At the r²SCAN+rVV10 level, rhombohedral Bi<sub>3</sub>MgScLi<sub>4</sub> (R3m, no. 160) shows a calculated electronic band gap of 0.1 eV.

At the r²SCAN level, KBaRuO4 (C2/m) shows a calculated electronic band gap of 0.3 eV.